Calculated properties

With DFT (r2SCAN), we obtain for SrMgZnSb₂O₈ (P3) a conduction-band effective mass of 0.44 m_0.
Calculations on Au substituting for Pt (site 3 of 5) in Pt7Cu5 (C2) (1 in 21) with r2SCAN+rVV10 (remark: doubtful: it includes the strain energy of another functional's geometry) yield an energy of substitution of 0.3 eV.
Calculations on InGa₄Sb₅(100) surface (Imm2) (film 8.8 angstroms in thickness) with DFT-PBEsol yield an IP of 4.6 eV.
Calculations on CsLiCu₂Br₄ (I222) with DD-RSH-CAM yield a calculated energy gap of 5.8 eV.
With AM05, we obtain for SnGeSi₃ (C2/m) a DOS within ~0.4 eV of EF of 0.086 states/eV per atom.
With DFT-PBEsol, we obtain for CoPdAu₂Sn₄ (C2/m) a DOS within ~0.2 eV of EF of 0.505 states/eV per atom, a Hill-averaged shear modulus GH of 35.83 GPa, a Hill-averaged Young's modulus of 97.33 GPa, a ν (Hill average) of 0.358, a longitudinal sound velocity vl (polycrystalline) of 3.881 km s⁻¹ and a transverse acoustic velocity vT in polycrystalline form of 1.823 km s⁻¹.
Calculations on SnPb5O8 (P2/m) with DFT (r2SCAN) yield a threshold energy for strong absorption (10 per micrometer) of 2.794 eV, an optical reflectance for 589 nm light of 21.46 %, a RI at 589 nm of 2.723, an extinction coefficient at 589 nm of 0.093, a RI at 193 nm of 2.109 and an extinction coefficient at 193 nm of 1.582.
With DFT (r2SCAN), we obtain for Mg₄La₂PtPd(010) surface (Amm2) (film 8.5 angstroms in thickness) an average nearest-neighbor distance of 2.758 Å, a slab thickness between the outermost nuclei of 6.566 Å and a shortest interatomic distance d_min of 2.670 Å.
Calculations on In₂AlSb₃(010) surface (Imm2) (film 20.3 angstroms in thickness) with hybrid DFT (HSE06) yield a calculated direct band gap of 1.244 eV.
Calculations on neutral antisite Hg on the Te sublattice (next to 1 Hg and 3 Mg) in HgMgTe₂ (R3m) (periodic cell with 28 atoms) with DFT (r2SCAN) yield an average displacement of first-nearest-neighbor atoms away from the defect site of -0.053 Å and a largest displacement of a host atom of 1.854 Å.
Calculations on a neutral vacancy on the S sublattice (site 1 of 5) in ZrSn₃S₅Se₃ (P3m1) (36-atom cell, chemical potentials of the pure elements) with rev-vdW-DF2 (remark: doubtful: it includes the strain energy of another functional's geometry) yield an energy of formation of 1.5 eV.
With DFT-PBEsol, we obtain for Ca₂LaCu₄Ga₂(001) surface (C2/m) (film 16.1 angstroms in thickness) a work function of 2.8 eV.
With DFT (r2SCAN), we obtain for Si-site As in Ta₂RuSi₂ (C2/m) (1 of 12 replaced) an a-axis lattice constant of 8.575 Å, a unit cell dimension b of 8.581 Å, a cell parameter along the c axis of 4.081 Å, a ⟨dNN⟩ (dopant site, 9-fold coordination) of 2.620 Å and a volume change per atom of 0.502 %.
With DFT-PBEsol, we obtain for cadmium pyroarsenate (P1̄) a conduction-band effective mass of 0.27 m_0.
Calculations on Rh-site Ni in RhPtGe (F4̄3m) (1 of 8 replaced) with DFT (r2SCAN) yield an a-axis lattice constant of 5.741 Å, a ⟨dNN⟩ (dopant site, 4-fold coordination) of 2.483 Å and a volume change per atom of -0.634 %.
Calculations on TaFeP (Pnma) with rSCAN yield a DOS within ~0.4 eV of EF of 0.369 states/eV per atom.
With DFT-PBEsol, we obtain for a neutral Si-on-Ge antisite (site 2 of 2) in Ge2Si3C3 (Pm) (32-atom cell, from the pure elements) an energy of formation of -0.3 eV.
With hybrid DFT (HSE06), we obtain for a (010)-oriented slab of Mn₂Ag₂AlS₆ (thickness: approx. 10 Å, indexing: ordered cell, substitution: O for outermost S) a net magnetization of 0.6 μ_B/atom.
With DFT (r2SCAN), we obtain for Al-site Si (site 1 of 3) in AgAl₅ (P3̄m1) (1 of 20 replaced) an energy of substitution of 0.6 eV.
Calculations on Ti₅Nb₃CN₇ (Cm) with v2-sregTM yield a DOS within ~0.4 eV of EF of 0.412 states/eV per atom.
Calculations on Sn2Si3C2Ge3 (I-4m2) with DFT-PBEsol yield a c33 of 126.0 GPa, a c44 of 61.74 GPa, a ν (Hill average) of 0.323, a Vickers hardness (empirical model) of 5.826 GPa, a longitudinal sound velocity vl (polycrystalline) of 5.409 km s⁻¹ and a transverse acoustic velocity vT in polycrystalline form of 2.767 km s⁻¹.
With MS0, we obtain for neutral antisite Sb on the Al sublattice in InAlAsSb (P4̄m2) (periodic cell with 32 atoms) (remark: doubtful) a net μ_spin per cell of 0.223 Bohr magnetons and a largest atomic spin magnetic moment of 0.030 Bohr magnetons.
With DFT (r2SCAN), we obtain for Te substituting for I in Mo3S3I (R-3) (1 in 4) an energy of substitution of 0.7 eV.
Calculations on Mg3ZnSe3Te (Pmm2) with DFT-PBEsol yield a mean atomic volume of 27 Å³/atom.
With r2SCAN+D3(BJ), we obtain for RuPt₅(110) surface (P4/mmm) (film 7.7 angstroms in thickness) a DOS within ~0.2 eV of EF of 1.306 states/eV per atom.
Calculations on a neutral vacancy on the Cu sublattice in Ti₄Rh₅Cu (P4/mmm) (40-atom cell, chemical potentials of the pure elements) with DFT-PBEsol yield an energy of formation of 1.1 eV.
With SevenNet-l3i5 (machine-learned potential), we obtain for Zn substituting for Ga in CuCd2GaS4 (Cm) (1 in 4) an energy of substitution of 0.0 eV.
Calculations on Cd substituting for Mg in MgMoN2 (P63/mmc) (1 in 8) with DFT (LDA) (remark: doubtful: it includes the strain energy of another functional's geometry) yield an energy of substitution of 4.4 eV.
Calculations on Cl-site I in Sr₂HFCl₂ (P4̄m2) (1 of 16 replaced) with DFT (LDA) (remark: doubtful: it includes the strain energy of another functional's geometry) yield an energy of substitution of 1.5 eV.
With hybrid DFT (HSE06), we obtain for Ta-site Cr in tantala (Pmmn) (12.5% Cr doping) (remark: doubtful: differences from other cells or methods may come from unequal k-meshes, smearings or other settings) a largest atomic spin magnetic moment of 1.002 Bohr magnetons.
Calculations on Cd₂Hg₂Mg₃Zn₃Se₁₀ (Pm) with DFT (r2SCAN) (remark: doubtful) yield an extinction coefficient at 193 nm of 1.825.
Calculations on Ca₂RhPd₃Ge₄ (P4̄m2) with DFT (r2SCAN) (remark: doubtful: the k-mesh, or the interpolation on it, may be too coarse) yield an a-axis lattice constant of 4.143 Å and a cell parameter along the c axis of 10.70 Å.